According to r2SCAN meta-GGA, NbCu₃ (Fm3̄m) has a crystal density of 8.962 g cm⁻³, a mean nearest-neighbor separation of 2.574 Å, a lattice parameter a of 5.945 Å and an average distance from the Cu site to its 12 nearest neighbors of 2.707 Å.